First-principles data

| crystal | space group | functional | result | experiment |
|---|---|---|---|---|
| Ti₂O₃F | P4/mmm | r2SCAN | density 4.28 g/cc; energy above the convex hull of competing phases 70 meV atom⁻¹; density of states at the Fermi level 0.23 per eV per atom | Ti2O3F (rutile, P42/mnm): density = 4.26 g/cm³ (X-ray density, X-ray cell) |
| LaRuSn | Pnma | r2SCAN | density 8.51 g/cc; energy above the convex hull of competing phases 42 meV atom⁻¹; E_coh per atom 5.08 eV/atom; density of states at the Fermi level 0.61 per eV per atom | - |
| AlHgCa₂ | P4/mmm | r2SCAN | density 4.87 g/cc; energy above the convex hull of competing phases 57 meV atom⁻¹; E_coh per atom 2.45 eV/atom; density of states at the Fermi level 0.44 per eV per atom | - |
| ZrHg₄Cl₅ | Cmmm | r2SCAN+D4 | density 5.91 g/cc; energy above the convex hull of competing phases 56 meV atom⁻¹; density of states at the Fermi level 0.08 per eV per atom | - |
| Sn₂LiS₄ | C2/m | r2SCAN | density 4.04 g/cc; energy above the convex hull of competing phases 81 meV atom⁻¹; E_coh per atom 3.50 eV/atom; density of states at the Fermi level 0.34 per eV per atom | - |
| TiH₄As₂O₉ | I4 | r2SCAN | density 3.41 g/cc; E_coh per atom 4.38 eV/atom | TiH4As2O9 (α, P21/c): density = 3.34 g/cm³ |
| ZnLi₂F₄ | R3̄ | r2SCAN | density 2.87 g/cc; energy above the convex hull of competing phases 66 meV atom⁻¹; E_coh per atom 4.02 eV/atom | - |
| CsSnBr3 | P4/mbm | r2SCAN | density 4.17 g/cc; energy above the convex hull of competing phases -6 meV atom⁻¹; E_coh per atom 2.95 eV/atom | - |
| SnAc₂Cl₂ | P3̄m1 | r2SCAN+rVV10 | density 6.35 g/cc; energy above the convex hull of competing phases 12 meV atom⁻¹; E_coh per atom 4.73 eV/atom | - |
| ScKO₂ | R3̄m | r2SCAN+rVV10 | density 3.57 g/cc; energy above the convex hull of competing phases -126 meV atom⁻¹; E_coh per atom 5.79 eV/atom | density = 3.46 g/cm³ (α-NaFeO2 type, powder) |
| NASICON-type RbZr₂As₃O₁₂ | - | r2SCAN | density 3.83 g/cc; energy above the convex hull of competing phases -40 meV atom⁻¹; E_coh per atom 5.33 eV/atom | - |
| antiperovskite RhFe₃N | Pm3̄m | r2SCAN | density 8.36 g/cc; energy above the convex hull of competing phases 38 meV atom⁻¹; E_coh per atom 4.98 eV/atom; density of states at the Fermi level 0.61 per eV per atom | - |
| Be₂SrSi₂ | I4/mmm | PBEsol | density 3.40 g/cc; density of states at the Fermi level 0.21 per eV per atom | - |
| HfLi₈O₆ | R3̄ | r2SCAN | density 4.17 g/cc; energy above the convex hull of competing phases -1 meV atom⁻¹; E_coh per atom 4.80 eV/atom | - |
| calcium thiocyanate | C2/c | r2SCAN | density 2.14 g/cc; energy above the convex hull of competing phases 193 meV atom⁻¹; E_coh per atom 5.20 eV/atom | - |
| AuHgF₅ | P1̄ | optB86b-vdW | density 7.52 g/cc; energy above the convex hull of competing phases 17 meV atom⁻¹ | - |